DFT results

Crystal; Space group; System; Functional; Result
Ge₃Si₂Sn; I-4m2, no. 119; -; LDA; computed E_gap 0.23 eV
CdCuO₄Pb₂; P4mm, no. 99; -; r2SCAN+rVV10; atomic volume 15.7 A^3/atom
ordered In₀.₅Ga₁.₅O₃; Cm, no. 8; +1.6% uniaxial strain along [001]; PET-OMat-S (machine-learned potential); atomic volume 12.0 A^3/atom
BaHgO2; R-3m; +1.6% uniaxial strain along [1-100]; LDA; CBM effective mass 0.54 m_0